First-principles data

1. oxygen vacancy near the a-Al2O3/a-InGaZnO4 interface, a-InGaZnO4 side of interface 2, d = 2.5 Å: HSE06 hybrid DFT (remark: one site in one model; shallow levels aren't counted; a nearby site is lower; a lower state of another sort isn't counted; a lower structure may be missing) stable charge with the Fermi level at the VBM of amorphous InGaZnO4 2 e, stable charge with the Fermi level at the CBM of amorphous InGaZnO4 0.00 e